Simulation summary

Crystal & Symmetry & Functional & Formation energy [eV/atom] \\
\hline
HfRuTiN$_{3}$ & P3m1, #156 & PBE & -0.96 \\
Ta$_{2}$ZrMoC$_{2}$ & P3m1, #156 & r²SCAN & -0.55 \\